Within r2SCAN+rVV10, rutile TiO2 with 2 Ge for Ti in 8 formula units (one quasi-random cell, stress-free) (remark: not checked against measurements) is found to have a ΔE relative to 0.75 TiO2 (rutile) + 0.25 GeO2 (rutile) of 62.3 meV per formula unit.